Computed values

[r2SCAN meta-GGA] insoluble anhydrite (anhydrous calcium sulfate), (100) slab, 3.5 Å film: average nearest-neighbor distance = 1.626 Å, extent of the slab's atomic coordinates along the surface normal = 2.375 Å, shortest interatomic contact = 1.470 Å
[DFT (PBEsol)] Ba2PtAuAs2 (space group P-6m2) (remark: doubtful): D(E) averaged from about 0.2 eV below to about 0.2 eV above EF = 0.354 states/eV per atom
[PET-OMat-S (machine-learned potential)] Zr2MoRh3 (space group R-3m), Nb substituting for Zr, under -1.5% of biaxial strain in the (0001) plane ({111} on the underlying cubic axes), 1 in 8: substitution energy = 0.9 eV
[revPBE+D3(BJ)] H2ZnO2 (space group P-3m1), sheet, 4 layers: conduction band minimum below the vacuum level = 0.9 eV
[DFT-LDA] WRuO4, (100) film, about 10 Å thick ({110} on the underlying tetragonal axes): D(E) averaged from about 0.2 eV below to about 0.2 eV above EF = 0.656 states/eV per atom
[DFT-LDA] PdPtBrCl3, ultrathin sheet (remark: doubtful: it includes the strain energy of another functional's geometry): formation enthalpy = -0.5 eV atom⁻¹
[DFT (PBEsol)] Al3GaSb3As (space group #160): formation enthalpy = -0.2 eV atom⁻¹
[DFT (PBEsol)] FeCo2 (space group #187), (11-20) slab, 7.3 Å film (remark: doubtful: the cells may differ in a second way, such as a distortion that only some of them made, so their differences needn't come from the stated change): E_surf = 2.7 J/m^2
[r2SCAN+D4] Na3I2Br (space group P-6m2), (11-20) surface, 8.6 Å film: VBM depth below vacuum = 6.5 eV
[PBE+D3(BJ)] CuSn4 (space group Ccce), (010) surface, 12.1 Å film: WF = 3.9 eV
[rev-vdW-DF2] hcp osmium, (10-10) slab, 14.2 Å film: WF = 4.9 eV; vs observed: work function 5.34 eV (single crystal, (10-10) face)
[vdW-DF-cx] SrCd2PSb (space group #156), (11-20) slab, 4.5 Å film: E_surf = 0.7 J/m^2